crystal; method; remark; result
tetragonal CdSnP2(110)/tetragonal BaTiO3(100), coincidence cell 4; r²SCAN+rVV10; -; "work of separation 0.731 J/m^2; shortest distance across the interface 2.10 Å; interfacial dipole shift 0.384 eV"
Ta0.9La0.1O2.4–GaN interface; r²SCAN with hybrid band edges; a learned potential made the glass; VBO (GaN relative to Ta0.9La0.1O2.4) 1.13 eV